Computed values

formula	symmetry	system	theory	ΔE vs. the undeformed cell [meV per atom]	tension-positive uniaxial stress [GPa]
GeBi3SbTe7	P3m1	+1.2% uniaxial strain along [11-20]	rev-vdW-DF2	0.718	0.603